Simulation summary

Within HISS+SOC, substitutional Rh on the Si site (Rh(Si)) in TaSi2 in No. 151 (substitution level 1/18) is found to have a density of states N(E) averaged over approximately E_F ± 0.4 eV of 0.264 states/eV per atom.
The (100) surface plane of SnGe3 in No. 5 (16.7-Å-thick slab passivated with hydrogen) was studied in hybrid DFT (HSE06), where its calculated smallest direct gap equals 0.990 eV.
Within hybrid DFT (HSE06), Mn2AlCoC4 in No. 5 (remark: doubtful) is found to have a mean atomic volume of 11 A^3/atom.
The neutral Pd vacancy (V(Pd)) in MgPt6Pd in No. 225 (supercell of 32 atoms) was studied in DFT (r2SCAN), where its average displacement of first-nearest-neighbor atoms away from the defect site equals -0.058 Å and its maximum displacement of a host atom from its unrelaxed position equals 0.058 Å.
Within hybrid DFT (HSE06), a neutral Ti vacancy (site 2 of 3) in Ti3Ir4In in P4/mmm (32-atom cell, from the pure elements) (remark: doubtful: it includes the strain energy of another functional's geometry) is found to have a formation enthalpy of 2.2 eV.
Within DFT (PBEsol), substitutional Al on the In site (Al(In)) in ZrIr2In in No. 139 (substitution level 1/8) is found to have a substitution energy of -1.1 eV.
CoAg3Ti4 in No. 21 was studied in EAM (force field), where its mean atomic volume equals 17 A^3/atom.
The (11-20) surface plane of RbK5P2 in No. 156 (14.1 Å thick layer) was studied in r2SCAN+D3(BJ)-ATM, where its ionization potential equals 2.2 eV.
Within DFT (PBEsol), the (001) surface plane of BaNiGe in No. 64 (3.9 Å thick layer) is found to have a surface energy per unit area of 1.0 J/m^2.
Within HSE06+D3(BJ), substitutional Sb on the S site (Sb(S)) (site 5 of 6) in anorpiment (As2S3) (substitution level 1/24) is found to have a calculated width of the largest electronic gap close to E_F of 1.363 eV, a calculated gap between the highest occupied and lowest unoccupied levels of 1.363 eV, a net spin magnetic moment per cell of 1 μB and a maximum site-projected spin moment of 0.394 μB. Measurements on undoped As2S3 (phase not stated) find a band gap of 2.44 eV.
Within DFT (r2SCAN), As substituting for N in Ti6CN2 in P42/mnm (1 in 8) is found to have a lattice parameter a of 5.021 Å, a length of lattice vector c of 9.353 Å, a ⟨d_NN⟩ (dopant site, 6-fold coordination) of 2.349 Å and a relative variation of the volume per atom of 4.477 %.
A neutral Cs vacancy in CsRbAgSb in P21/m (32-atom cell, from the pure elements) was studied in MACE-MPA-0 (machine-learned potential), where its formation enthalpy equals 0.8 eV.
Within DFT (PBEsol), the (110) surface plane of Ga2AlN3 in No. 20 (8.5 Å thick layer) is found to have a surface energy per unit area of 3.5 J/m^2.
Within GFN1-xTB (tight binding), SnGeSi4N8 in No. 6 is found to have an electron band mass of 0.99 m_0.
The neutral Sr vacancy (V(Sr)) in SrMg2PtIn in No. 107 (pure-element reservoirs, 25-atom supercell) was studied in vdW-DF2 (remark: doubtful: it includes the strain energy of another functional's geometry), where its formation enthalpy equals 1.9 eV.
The neutral S vacancy (V(S)) (next to 5 Cd and 1 Zn) in Cd7ZnS8 in No. 44 (pure-element reservoirs, 32-atom supercell) was studied in PET-OMat-S (machine-learned potential), where its formation enthalpy equals 1.6 eV.
The (010) surface plane of TlF in No. 59 (17.8 Å thick layer) was studied in DFT (r2SCAN), where its EA equals 2.6 eV.
Within DFT (r2SCAN), Al substituting for Sn in Ba4PbSn3O12 in Im-3m (1 in 6) is found to have a calculated width of the largest electronic gap close to E_F of 0.916 eV and a calculated gap between the highest occupied and lowest unoccupied levels of 0.000 eV.
A neutral Pt antisite on the Pd site (Pt(Pd)) in PtPdSi in No. 129 (supercell of 24 atoms) was studied in MGGAC, where its density of states N(E) averaged over approximately E_F ± 0.4 eV equals 0.196 states/eV per atom.
Within PET-OMat-S (machine-learned potential), CrMnAl2 in P4mm is found to have an elastic stiffness c44 of 164.6 GPa, a Voigt-Reuss-Hill Poisson ratio ν_VRH of 0.230, a longitudinal wave velocity of the polycrystalline aggregate of 7.753 km/s, a transverse elastic wave velocity in the polycrystal of 4.589 km/s and a Θ_D (elastic) of 649.3 K.
Within DFT (r2SCAN), substitutional Ge on the As site (Ge(As)) in InAl2P2As in No. 186 (substitution level 1/8) (remark: doubtful: the moment doesn't fit the electron count, so bands are partly filled on this k-mesh) is found to have a net spin magnetic moment per cell of 0.556 μB and a maximum site-projected spin moment of 0.122 μB.
The (001) surface plane of CaInF6 in No. 225 (8.6 Å thick layer) was studied in DFT (PBEsol), where its density of states N(E) averaged over approximately E_F ± 0.2 eV equals 2.239 states/eV per atom.
Within EAM (force field), Co3Al4 in No. 166 is found to have a Hill shear modulus of 69.69 GPa, a Hill Young's modulus E_H of 179.4 GPa, an elastic stiffness c11 of 251.4 GPa, an elastic stiffness c12 of 106.0 GPa, an elastic stiffness c13 of 86.50 GPa and an elastic stiffness c33 of 210.1 GPa.
The (11-20) surface plane of AuCu5Sn6 in No. 148 (10.8 Å thick layer) was studied in DFT (PBEsol), where its surface energy per unit area equals 0.9 J/m^2.